Simulation summary

Ti$_2$Ge$_3$Si [C222$_1$], neutral Ti monovacancy, Wyckoff position 4b (0, 0.25, 0.25), in the Ti-rich limit / r²SCAN / formation energy before relaxation 3.66 eV / change in total magnetic moment 0.0 Bohr magnetons
Ga$_2$SbP [I$\bar{4}$2d], substitutional Er on the Ga site, in the growth environment that most promotes this defect / r2SCAN with HSE06 band edges / formation energy at the VBM for charge state +2 3.02 eV / formation energy at the VBM for charge state 0 2.23 eV / formation energy at the VBM for charge state -1 3.93 eV / formation energy at the VBM for charge state -3 7.83 eV
Pt$_{0.943}$Po$_{0.057}$S$_2$ [P$\bar{3}$m1], random substitutional alloy / r2SCAN+rVV10 / average nearest-neighbor distance d(Pt–S) 2.39 Å / average nearest-neighbor distance d(Po–S) 2.67 Å
As (arsenic) [Cmce] / r2SCAN+rVV10 / monolayer thickness t (top to bottom atomic plane) 2.36 Å / interlayer distance in the bulk crystal 5.56 Å / distance of closest approach between atoms of different layers 3.72 Å
HgZn2Te3 [Cc], N on Te's site, site 4a at 0.13 0.26 0.87, in the growth that favours it most / r2SCAN+rVV10 with HSE06 band edges / formation energy at the VBM for charge state 0 3.56 eV / formation energy at the VBM for charge state -1 3.58 eV
ScV$_2$O$_6$ [Cm], (010)-oriented surface, ScV$_2$O$_6$ termination above ScV$_2$O$_6$, from the bulk band edges / HSE / electron affinity (EA) 4.78 eV
Tl$_3$BSe$_3$ [P2$_1$/m], substitutional Be on the B site / HSE / charge-state transition level (0/1-) referenced to the VBM 0.00 eV / charge-state transition level (0/1-) under the CBM 1.23 eV
Y$_4$RhAl [F$\bar{4}$3m], neutral Y monovacancy, Wyckoff site 24f, x = 0.31, y = 0, z = 0, Y-rich chemical potential / r²SCAN / formation energy before relaxation 2.09 eV
YSc$_2$AlC [P4/mmm], (101)-oriented surface, a half-occupied layer of YSc termination above ScAlC / r²SCAN / surface energy 1.80 J/m²
GdBiO$_4$ [C2/c] / r²SCAN / convex hull distance ΔE$_{hull}$ 6 meV atom⁻¹ / cohesion energy 5.10 eV per atom / volumetric mass density 8.77 g/cm³ / ΔE$_f$ with SOC -2.077 eV per atom
hexagonal Mn$_3$Sn [P6$_3$/mmc], single gallium impurity atom / r²SCAN (remark: it replaces Sn; with a chemical potential of -0.16 eV for the replaced atom) / solution energy relative to the elemental solute -0.36 eV
NiV$_2$O$_6$ (nickel metavanadate) [C2/c], (100)-oriented surface, 2 O termination above V and O, from the bulk band edges / HSE / electron affinity (EA) 6.07 eV